{"formula": "1T-HfSe2", "sg": "P-3m1", "xc": "vdW-DF2", "lowest optical phonon at the zone centre (negative if imaginary) [cm⁻¹]": 66.26}
{"formula": "TaNbTi2Al12", "sg": "Pmmm", "xc": "BLYP", "computed band gap [eV]": 0.00}
{"formula": "cubic barium tin oxide", "case": "+0.5% [111] uniaxial strain", "experiment": "BaSnO3 (cubic perovskite, Pm-3m): highest zone-centre phonon 723 cm⁻¹ (single crystal, LO3 mode, flux-grown, far-IR spectroscopy)", "xc": "vdW-DF2", "remark": "without LO-TO splitting", "highest zone-center phonon frequency [cm⁻¹]": 524}
{"formula": "cesium strontium chloride (CsSrCl3)", "sg": "#1", "xc": "PBE0@PBE", "computed smallest direct gap [eV]": 7.199}